First-principles data

Ca2PtRhO6 (P21/c, #14) / r2SCAN (remark: the magnetic order is undecided) / net spin moment: 0.10 μB/atom
GdRu2P2 (I4/mmm, #139) / r2SCAN / net spin moment: 0.00 μB/atom
Cs4BaU3O12 (I-4m2) / r2SCAN / net spin moment: 0.00 μB/atom
NaHg2TaF6 (Fm-3m) / r2SCAN / net spin moment: 0.00 μB/atom
LiMn3O6 (Immm, #71) / r2SCAN / net spin moment: 0.00 μB/atom
Lu3ZnP3S (R3m) / r2SCAN+rVV10 / net spin moment: 0.00 μB/atom
Cs3NiO2 (P42/mnm, #136) / PBE / net spin moment: 0.17 μB/atom
Cu4Al (P213, #198) / r2SCAN / net spin moment: 0.00 μB/atom